Simulation summary

With r2SCAN+rVV10, we obtain for (2,4-dimethylpentadienyl)(ethylcyclopentadienyl)ruthenium adsorbed on amorphous Si3N4 with 4.3 NH2 and 4.3 NH per nm² (1.16 nm² cell) (remark: one patch of a glass that a learned potential made; the slab has a lower form) an adsorption-induced dipole moment per cell, positive if its positive end points away from the surface of 0.13 e Å, a shift in the adsorption energy due to zero-point vibrations of 0.03 eV and a ΔS_ads (harmonic, 250 °C, 1 bar) of -195 J/(mol K).
Calculations on MoO2Cl2* + Zn* → MoO2Cl* + ZnCl* over Mo(110) at an Zn precoverage of 14.3 per nm² (supercell area of 1.12 nm²) with optB88-vdW//rev-vdW-DF2 (remark: the same calculation in rev-vdW-DF2 missed its lab check on clean surfaces' barriers; the barrier may be too low, as DFT didn't follow the whole path; DFT didn't follow the whole path) yield a ΔE‡ from the separately adsorbed reactants of 0.08 eV.
With r2SCAN+rVV10, we obtain for an M-phase (P21/c) HfO2 (001) film with 2 layers of metal ions and vacuum on both sides (26 Å² surface cell, 2 H2O added to each of the top and bottom faces) (remark: not checked against measurements) a ⟨dM–O⟩ for surface μ_2-O of 2.04 Å, a mean QTAIM charge of surface O with 2 nearest-neighbour cations of -1.28 e, a ⟨dM–O⟩ for surface μ_3-O of 2.10 Å, a mean QTAIM charge of surface O with 3 nearest-neighbour cations of -1.30 e, a ⟨dM–O⟩ for surface μ_4-O of 2.18 Å and a mean QTAIM charge of surface O with 4 nearest-neighbour cations of -1.33 e.
With DFT-r2SCAN, we obtain for InGaZnO4 (R3m) with W on 11.1% of the Zn sites (1.4×10²¹ cm⁻³) (crystal with Ga and Zn in separate layers, periodic array of neutral dopants, at the undoped r2SCAN lattice, site symmetry m, no spin-orbit coupling) (remark: the same calculation in HSE06 missed its lab check) a height of the Fermi level above the valence band top of 3.704 eV, a shift of the absorption edge to higher energy of 1.959 eV, an electron optical mass of 0.637 m_0 and a bare plasma energy of 2.43 eV.
Calculations on a Zn atom (neighbours O at 1.89, 2.00, 2.05 and 2.06 Å; nearest metal In at 2.77 Å; 2.06 Å from the defect) at an O vacancy (charge +1; the missing O was bonded to 2 In and 1 Zn; nearest metals In at 2.0 Å, Zn at 2.1 Å, In at 2.3 Å, In at 3.1 Å and Zn at 3.8 Å) in amorphous ternary oxide containing indium and zinc in a mole ratio of 1 to 1 with HSE06 on r2SCAN geometries (remark: a learned potential made the glass; it may ionize in a larger cell; this form is never the stable one in HSE06) yield a local s spin magnetization inside the PAW sphere of 0.001 electrons, a np↑ − np↓ within the atomic PAW sphere of 0.002 electrons and a d-projected spin population within the atomic PAW sphere of 0.006 electrons.
With DFT-r2SCAN, we obtain for an In atom (neighbours O at 2.05, 2.09, 2.09 and 2.15 Å; H at 1.85 Å; nearest metal Ga at 2.91 Å; 1.85 Å from the defect) at interstitial H (charge 0; as H on metal; nearest metals In at 1.8 Å, Ga at 3.0 Å, Ga at 3.6 Å, Zn at 3.6 Å and Zn at 4.3 Å) in amorphous InGaZnO4 of low density (4.75 g/cm³) (remark: a learned potential made the glass; the structure isn't a minimum in HSE06; this form is never the stable one in HSE06) a local s spin magnetization inside the PAW sphere of -0.030 electrons, a np↑ − np↓ within the atomic PAW sphere of -0.008 electrons and a d-projected spin population within the atomic PAW sphere of 0.049 electrons.
Calculations on the reaction Ru(EtCp)(NC4H4) → C11H12NRu* + H* (by C-H scission; Ru(EtCp)(NC4H4) = (ethylcyclopentadienyl)(pyrrolyl)ruthenium) on W(110) (clean surface) (1.13 nm² slab cell, gas phase at 10 Pa) with transition-state theory on optB88-vdW//r2SCAN+rVV10 (remark: r2SCAN+rVV10 missed its lab check on sticking probabilities; with estimated vibrations) yield a base-10 logarithm of the reverse rate coefficient in s⁻¹ at 250 °C of 5.8 and a log10 of the reactive sticking probability at 250 °C of 0.0.
Calculations on gaseous Hf(MeCp) (name: (methylcyclopentadienyl)hafnium) with ωB97M-V//ωB97X-D3(BJ) (remark: not checked against measurements; a ground state's spin is unsure; spin-contaminated) yield an adiabatic ionization energy of 5.87 eV.
Calculations on an O atom (bonded to C; O-C 1.18 Å) of intact adsorbed Co(CO)3(NO) on bare Si(100) slab with p(2×2) dimer buckling (coverage 0.85 × 10¹⁴ cm⁻²) with PBEsol ΔSCF on r2SCAN+rVV10 geometries (remark: not checked against measurements; less sure, as electrons probably drifted into a level that the hole pulls down) yield an O 1s core-electron binding energy shift (ΔCEBE) relative to O bound to C in an isolated Co(CO)3(NO) molecule of -3.38 eV.
Calculations on the aqueous cleavage of the Si-H bond of Si(SiH3)(NH2)(OH)-H (a cluster model of silicon with nitrogen) by OH⁻ (1 M etchant, 3 more waters treated explicitly, associative channel) with ωB97M-V/SMD//B3LYP-D4 (remark: this method missed its lab check) yield a Gibbs free energy of association of the separated reactants into the reactant complex at 25 °C of -4.8 kJ/mol, a Gibbs free energy of the first transition state (Si-O bond formation and H transfer) relative to the separated reactants at 25 °C of 39.7 kJ/mol, a ΔGIM relative to the sum of the isolated reactants (adduct intermediate, T = 25 °C) of 16.1 kJ/mol, a ΔG(separated reactants → TS2) at 25 °C (2 H transfers with Si–H bond breaking) of 37.4 kJ/mol and a G(product complex) − G(separated reactants) at 25 °C of -87.6 kJ/mol.
Calculations on the gas-phase reaction AlMe2Cl + HF → AlMe2F + HCl with transition-state theory on r2SCAN-D4//PBE0-D3(BJ) (remark: not checked against measurements; the saddle lies below the separated products; the reactants first form a complex; the barrier from the reactants' complex may be much higher; at the collision or kT/h limit) yield a log10 of the pseudo-first-order rate constant in s⁻¹ at 100 Pa of co-reactant and 200 °C of 7.0 and a log10 of the pseudo-first-order rate constant in s⁻¹ at 100 Pa of co-reactant and 300 °C of 6.9.
Calculations on atomic oxygen adsorbed on the (111) surface of Cu (space group Fm-3m) (O adsorbed at a mid-terrace hcp site, coordinated to 3 terrace Cu atoms, on unreconstructed stepped (557) with 12.4 Å terraces and close-packed, square-microfacet A steps, one O every 7.6 Å along the step direction) with DFT-PBEsol yield a vertical distance above the unrelaxed terrace plane of 1.17 Å and a minimum O-Cu distance of 1.88 Å.
With HSE06 ΔSCF on r2SCAN+rVV10 geometries, we obtain for a C atom (bonded to 3 H and F) of intact adsorbed CH3F on a-Al2O3 with OH coverage of 7.2 nm⁻² (coverage 0.90 × 10¹⁴ cm⁻²) (remark: not checked against measurements; one small patch, and a learned potential made the glass; the surface is metastable, as it has a lower form; less sure, as electrons probably drifted into a level that the hole pulls down) a ΔEB(C 1s) relative to gaseous CH3F (reference C bound to 3 H and F) of -0.27 eV.
With r2SCAN+rVV10, we obtain for (001)-oriented polar orthorhombic Hf0.5Zr0.5O2 (space group Pca2_1) between short-circuited tungsten-terminated WN(0001) electrodes (single-domain ordered-alloy film of 8 cation layers, abrupt interfaces, NiAs-type WN coherently strained to the film, cubic fluorite as the polarization reference) (remark: not checked against measurements; the electrode is strained by up to 7.2%) a Pz(film center)/Pz(bulk) of 101 %.
Calculations on an O vacancy near the interface of amorphous HfO2 on amorphous SiO2 (0.3 Å into the amorphous HfO2 from interface 1, at a site bonded to 1 Hf + 1 Si, Fermi level at the VBM of amorphous HfO2, against O2 molecules) with DFT-HSE06 (remark: one site in one model; not checked against measurements) yield a defect formation energy in charge state +1 of 3.07 eV and a defect formation energy in charge state 0 of 5.41 eV.
With RPBE//rev-vdW-DF2, we obtain for CH2CHC adsorbed on Si-terminated TiSi(210) (axes b < c < a) (remark: the same calculation in rev-vdW-DF2 missed its lab check) an E_f (vs. CH4(g), H2(g)) of 4.03 eV.
With a collision-limit estimate on PBE0-D3(BJ), we obtain for the gas-phase reaction TiH(OMe)3 → Ti(OMe)3 + H (remark: not checked against measurements) an upper-bound log10 k(p→∞) at 200 °C, with k in s⁻¹ of -7.9, an upper-bound log10 k(p→∞) at 300 °C, with k in s⁻¹ of -3.3 and an upper-bound log10 k(p→∞) at 400 °C, with k in s⁻¹ of -0.1.
With ωB97M-V/SMD//B3LYP-D4, we obtain for the reaction Si(OH)3-OGa(OH)2(H2O) + H3PO4 (aqueous Si–O cleavage, Ga silicate cluster model) (1 M etchant, 3 more waters treated explicitly, associative channel) (remark: this method missed its lab check; includes the metal's uptake of water; the metal may hold too few waters; forms with a further bridge, which can be much lower, were left out) an electronic energy of the pre-reaction complex with respect to the separated reactants of -110.7 kJ/mol, an electronic energy of the first transition structure (Si–O formation accompanied by 2 H transfers) measured from the reactants at infinite separation of -38.1 kJ/mol, a ΔEel(separated reactants → intermediate adduct) of -60.8 kJ/mol, a relative electronic energy of TS2 (Si-O scission, separated reactants as zero) of -52.3 kJ/mol and an E_elec(PC) rel. to isolated reactants of -79.7 kJ/mol.
Calculations on an N atom (in C8H26N4Sn; bonded to H, 2 C and Sn; donating an H bond to O) of reacted Sn(NMe2)4 (turned into C8H26N4Sn (with H2 from the slab, on O)) on α-quartz SiO2(0001) with 9.7 geminal silanols per nm² (coverage 0.70 per nm²) with HSE06 ΔSCF on r2SCAN+rVV10 geometries (remark: not checked against measurements; other products may be lower) yield a N 1s core-electron binding energy shift (ΔCEBE) relative to N attached to 2 C and one Sn in gaseous Sn(N(CH3)2)4 of 2.13 eV.
With DFT-HSE06, we obtain for the N-P pair (N_C–P_C) in 4H-SiC (space group P63mc) (4H polytype, charge +1, spin 1/2, on the hexagonal site of C and the hexagonal site of C, about C1 symmetry, nucleus: N with 4 Si at 1.88 to 1.90 Å, part of the defect, 1.88 Å from the atom with the most spin) (remark: sensitive to the k-mesh) a Np↑ − Np↓ in the atom's PAW sphere of 0.018 electrons.
With B2GP-PLYP-D3(BJ)//ωB97X-D3(BJ), we obtain for the reaction YI2(g) + e⁻ → YI⁺(g) + I(g) + 2e⁻ (remark: not checked against measurements; includes a large, rough spin-orbit shift) a thermochemical reaction threshold ΔE(0 K) of 10.07 eV.
Calculations on a P dopant on a Sb site in AlSb (charge state q = 0) with r2SCAN + T-matrix and Boltzmann transport (remark: this method missed its lab check) yield a defect concentration nd that lowers κL by 10% at room temperature of 4.8e+18 cm⁻³ and a defect concentration nd that lowers κL by 50% at room temperature of 9.5e+19 cm⁻³.
With PBE0-D3(BJ)//ωB97X-D3(BJ), we obtain for the SiF2(NCO) + F⁺ + 2e⁻ channel in the electron ionization of gas-phase SiF3(NCO) (remark: not checked against measurements) a thermochemical reaction threshold ΔE(0 K) of 24.16 eV.
Calculations on gaseous NbF (name: niobium monofluoride) with r2SCAN-D4//ωB97X-D3(BJ) (remark: not checked against measurements; an electronic state is unsure) yield a vertical ionisation energy (VIE) of 7.52 eV.
With r2SCAN-D4//ωB97X-D3(BJ), we obtain for the reaction BiO(g) → Bi(g) + O(g) (remark: not checked against measurements) a bond strength (BDE, 0 K) of 3.68 eV.
Calculations on one Al atom on suspended single-layer 1H-WSe2 with two vertically aligned Se vacancies, one per face (relaxed adsorption geometry) with r2SCAN+rVV10 yield a Bader charge on the Al atom of 0.97 e, a site-projected moment of Al (Hirshfeld scheme) of 0.91 μ_B, a total spin moment of the cell of 3 μ_B and a shortest Al-W distance of 2.68 Å.
With LAK on r2SCAN geometries, we obtain for an O atom (bonded to 2 In and 1 Zn; 3.48 Å from the defect) at an O vacancy (charge 0; the missing O was bonded to 1 In and 3 Zn; nearest metals In at 1.7 Å, Zn at 2.0 Å, Zn at 2.3 Å, Zn at 2.5 Å and Zn at 3.4 Å) in amorphous 3:1:2 indium-gallium-zinc oxide (remark: such values missed their lab check; a learned potential made the glass; it may ionize in a larger cell) a ¹⁷O quadrupole coupling C_Q (eQV_zz/h) of 5.30 MHz.
Calculations on interstitial Ni in c-BN with r2SCAN with HSE06 band edges (remark: a lower state may be missing; less sure for a partly filled d or f shell; a charge may not be stable; the host's gap may be too narrow) yield a transition level ε(0/-2) measured from the VBM of 5.64 eV and a transition level ε(0/-2) measured down from the CBM of 0.15 eV.
Calculations on pseudomorphic Rh on Ag(110) (2 monolayers) with r2SCAN+rVV10 yield a work function Φ of 4.89 eV, a shortest distance between the first layer and substrate Ag atoms of 2.97 Å, a Bader charge per atom in the first layer of -0.07 e, a magnitude of the Hirshfeld spin population N↑ − N↓ per atom in the top layer of 1.16 μ_B and a top-layer εd relative to EF of -1.52 eV.
With RPBE//r2SCAN+rVV10, we obtain for the etch step *ReO2 + *O → ReO3(g) (the Re is an adatom, and takes O from the terrace) on Re(0001) whose terrace holds 1.0 O atoms per nm² (1.05 nm² supercell) (remark: not checked against measurements; the open-shell product is less sure) a reaction energy including product desorption of 3.80 eV, an energy of the desorbed gaseous product relative to its adsorbed state of 3.31 eV and a desorption energy of the gaseous product from its lowest adsorbed form found of 3.14 eV.
Calculations on one H substituting for O in amorphous In-Ga-Zn oxide (In:Ga:Zn = 3:2:1) (23 sampled electron trap sites, EF at the CBM) with DD-PBE0 (remark: a learned potential made the glass; not checked against measurements) yield a fraction of sites for which q = +1 is the stable charge state of 100 %.
Calculations on interstitial Ta in zinc-blende AlP (space group F-43m) (with the pure elements as reservoirs) with rev-vdW-DF2 with HSE06 band edges (remark: a lower state may be missing; not checked against measurements) yield a formation energy ΔEf with the Fermi level at the center of the bandgap of 3.53 eV and an equilibrium charge state for a mid-gap Fermi level of 2 e.